Simulation summary

r²SCAN+rVV10 predicts that Mg/Al(110) (single adatom) has a distance to the nearest Al atom (at its lowest site) of 2.87 Å, a height above the clean surface's outermost atom (at its lowest site) of 1.65 Å and a magnitude of its Hirshfeld spin moment (at its lowest site) of 0.00 μB.